First-principles data

Q: What does r2SCAN meta-GGA give for HfKLaO6Ti (space group F-43m)?
A: The cell volume per atom is 12.8 Å^3/atom.